optB88-vdW gives trigonal Al2 Ca2 Te5 [P-3m1, #164] a directionally averaged hole effective mass (harmonic mean) of 0.456 m₀.